Task: estimate the rev-vdW-DF2 result for AlH(CH3) adsorbed on Al-terminated Al3Ta(110) precovered with 17.2 F per nm² (1.4 nm² cell) (remark: the surface itself rearranges; the layer rearranges into a lower form than its reference; an adsorbed state may be short-lived; the layer has a lower arrangement that the search missed; may include a further rebuilding of the surface; the layer is metastable).
Answer: shortest bond from adsorbate Al to surface Ta 2.88 Å, shortest bond from adsorbate Al to surface Al 2.90 Å, shortest bond from adsorbate H to surface Al 1.80 Å, shortest bond from adsorbate H to surface Ta 1.85 Å, Al-C bond length within the adsorbate 1.97 Å and C-H bond length within the adsorbate 1.10 Å